DFT results

We ran rev-vdW-DF2 with spin-orbit coupling on a 5-layer stack of BN in Ab Bc Ca Ac Ca stacking (sites lettered from the bottom, anions in capitals) (remark: not checked against measurements) and found that its conduction band minimum at M relative to the top vacuum level is -1.809 eV, its projected weight of the lowest-energy conduction band state on layer 1 from the bottom is 2 %, its projected weight of the lowest-energy conduction band state on layer 2 from the bottom is 12 %, its projected weight of the lowest-energy conduction band state on layer 3 from the bottom is 34 %, its projected weight of the lowest-energy conduction band state on layer 4 from the bottom is 40 % and its projected weight of the lowest-energy conduction band state on layer 5 from the bottom is 11 %.
When a 5-layer stack of WSe2 in AbA CaC AbA CaC AcA stacking (sites lettered from the bottom, anions in capitals) is calculated with rev-vdW-DF2 with spin-orbit coupling (remark: not checked against measurements), the conduction band edge at a fraction 0.56 of the path from Γ to K with respect to the vacuum level above the slab is -4.097 eV, the projected weight of the lowest-energy conduction band state on layer 1 from the bottom is 9 %, the projected weight of the lowest-energy conduction band state on layer 2 from the bottom is 29 %, the projected weight of the lowest-energy conduction band state on layer 3 from the bottom is 28 %, the projected weight of the lowest-energy conduction band state on layer 4 from the bottom is 28 % and the projected weight of the lowest-energy conduction band state on layer 5 from the bottom is 6 %.
We ran rev-vdW-DF2 with spin-orbit coupling on a 5-layer stack of MoS2 in AbA BcB CaC AcA CaC stacking (sites lettered from the bottom, anions in capitals) (remark: not checked against measurements) and found that its conduction band edge at a fraction 0.53 of the path from Γ to K with respect to the vacuum level above the slab is -4.638 eV, its projected weight of the lowest-energy conduction band state on layer 1 from the bottom is 25 %, its projected weight of the lowest-energy conduction band state on layer 2 from the bottom is 34 %, its projected weight of the lowest-energy conduction band state on layer 3 from the bottom is 24 %, its projected weight of the lowest-energy conduction band state on layer 4 from the bottom is 12 % and its projected weight of the lowest-energy conduction band state on layer 5 from the bottom is 4 %.
We ran HSE06 on r2SCAN+rVV10 geometries on a 5-layer stack of GaSe in AbbA BccB AbbA BccB AbbA stacking (sites lettered from the bottom, anions in capitals) (remark: not checked against measurements) and found that its zone-center conduction-band minimum (CBM) measured from the upper-surface vacuum level is -3.617 eV, its projected weight of the lowest-energy conduction band state on layer 1 from the bottom is 13 %, its projected weight of the lowest-energy conduction band state on layer 2 from the bottom is 23 %, its projected weight of the lowest-energy conduction band state on layer 3 from the bottom is 28 %, its projected weight of the lowest-energy conduction band state on layer 4 from the bottom is 23 % and its projected weight of the lowest-energy conduction band state on layer 5 from the bottom is 13 %.
When a 5-layer stack of WS2 in AbA BaB CbC BcB CbC stacking (sites lettered from the bottom, anions in capitals) is calculated with HSE06 on r2SCAN+rVV10 geometries (remark: not checked against measurements), the conduction band edge at a fraction 0.53 of the path from Γ to K with respect to the vacuum level above the slab is -3.826 eV, the projected weight of the lowest-energy conduction band state on layer 1 from the bottom is 4 %, the projected weight of the lowest-energy conduction band state on layer 2 from the bottom is 14 %, the projected weight of the lowest-energy conduction band state on layer 3 from the bottom is 33 %, the projected weight of the lowest-energy conduction band state on layer 4 from the bottom is 35 % and the projected weight of the lowest-energy conduction band state on layer 5 from the bottom is 14 %.